Task: estimate the DFT (r2SCAN) result for V_Sc[0] (site 1 of 2) in hexagonal scandium sulfide Sc2S in P63mc (24-atom cell, Sc-rich).
Answer: ΔEf 1.9 eV

Q: What does DFT-PBEsol give for tetragonal Mn3NiSn8 intermetallic in P422 (remark: not the ground state)?
A: The mean atomic volume is 19 Å³ per atom.

Task: estimate the DFT-PBEsol result for Sn_Ga in tetragonal gallium aluminum arsenide Ga2AlAs3 in I-4m2 (under -1.2% of biaxial strain in the (001) plane, 1 in 10).
Answer: length of lattice vector a 3.963 angstrom, c-axis lattice parameter 17.59 angstrom, average distance from the dopant site to its 4 nearest neighbors 2.621 angstrom and volume change per atom 1.652 %

Q: What does hybrid DFT (HSE06) give for a (11-20)-oriented surface of trigonal MgCd3Se3Te in P3m1 (6.5 Å film)?
A: The theoretical VBM–CBM gap is 2.6 eV.

Task: estimate the SOGGA result for monoclinic Ca2Zn3Al intermetallic in Cm.
Answer: density of states within about 0.2 eV of the Fermi energy 0.468 states/eV per atom

Task: estimate the DFT (r2SCAN) result for V_Si[0] in tetragonal niobium rhodium silicide NbRh5Si in P4/mmm (28-atom cell).
Answer: density of states within about 0.4 eV of the Fermi energy 0.824 states/eV per atom

Task: estimate the hybrid DFT (HSE06) result for Au_Fe in rhombohedral Sc2FeCo3 intermetallic in R-3m (1 in 4).
Answer: density of states within about 0.4 eV of the Fermi energy 0.409 states/eV per atom, spin polarization near the Fermi level -24.21 %, cell spin magnetic moment 19.36 Bohr magnetons and maximum local spin moment 2.954 Bohr magnetons

Q: What does DFT-PBEsol give for the (100) surface of NbPt6Ni2 in C2/m (11.0 Å film)?
A: The surface energy γ is 2.1 J m⁻².